DFT results

Ni_Al at the Σ5 (310)[001] STGB of CsCl-type RuAl, substituting for Al 2.0 Å from the boundary plane, one solute atom per 0.84 nm² / r²SCAN (remark: not checked against measurements) / bulk-to-segregation-site energy difference for the solute, substitutional in bulk RuAl as reference (negative = exothermic segregation) -0.26 eV